Calculated properties

rev-vdW-DF2 run on LuInAl2O6 in P4/mmm finished: DOS within ~0.2 eV of E_F = 0.107 states/eV per atom
optB88-vdW run on monoclinic InWOBr4 in #12, under biaxial strain of -4.5% in the (100) plane finished: DOS within ~0.2 eV of E_F = 0.783 states/eV per atom
optPBE-vdW run on Ca2Zn5Al2 in P4/mmm (remark: doubtful) finished: DOS within ~0.2 eV of E_F = 0.474 states/eV per atom
HLE17 run on orthorhombic GaPt2Ni3 in #65, with the lattice vectors of Ni3Cu2Ga finished: DOS within ~0.2 eV of E_F = 0.792 states/eV per atom
GGA-PBEsol run on YSc2S3 in P-3m1, -3% uniaxial strain along [11-20] finished: DOS within ~0.2 eV of E_F = 0.451 states/eV per atom, total energy per atom referenced to zero strain = 5.377 meV per atom, σ (uniaxial, tension positive) = -3.111 GPa
WC run on MgLu3Rh3Zn2 in Amm2 finished: DOS within ~0.2 eV of E_F = 0.500 states/eV per atom
MS-B86bl run on monoclinic CrSn2Te6 in #12 finished: DOS within ~0.2 eV of E_F = 0.567 states/eV per atom, spin polarization P close to the Fermi level = 1.60 %, highest spin moment of any atom = 3.094 μB
r²SCAN run on tetragonal TiHf4BN4 in #87 finished: DOS within ~0.2 eV of E_F = 0.269 states/eV per atom
TASK run on Ba2Zn2GeSn in P-6m2, +1.5% uniaxial strain along [0001] finished: DOS within ~0.2 eV of E_F = 0.171 states/eV per atom
GGA-PBEsol run on orthorhombic Ni3CoZr2Ge3 in #38 finished: DOS within ~0.2 eV of E_F = 0.665 states/eV per atom
MGGAC run on tetragonal Ga5IrNb in #123, 5 GPa finished: DOS within ~0.2 eV of E_F = 0.442 states/eV per atom
WC run on cubic Zn7Ta in #225, under uniaxial strain of +1.5% in the [111] direction finished: DOS within ~0.2 eV of E_F = 0.295 states/eV per atom
WC run on trigonal NbTaZr in #156, (0001)-plane biaxial strain: -3.6%, cell clamped out of plane finished: DOS within ~0.2 eV of E_F = 1.237 states/eV per atom, avg. Fermi velocity v_F = 3.293 10⁵ m/s, total energy per atom referenced to zero strain = 55.55 meV per atom, average in-plane normal stress (+ tensile, − compressive) = -14.05 GPa
r²SCAN run on Cr8InGa in P4/m, +4.5% shear strain between [110] and [001] finished: DOS within ~0.2 eV of E_F = 0.105 states/eV per atom, highest spin moment of any atom = 2.347 μB
HSE run on Ir4CuZnGa2 in P4/mmm finished: DOS within ~0.2 eV of E_F = 0.264 states/eV per atom
GGA-PBEsol run on rhombohedral GaIn3NAs3 in #160, 8 GPa finished: DOS within ~0.2 eV of E_F = 0.141 states/eV per atom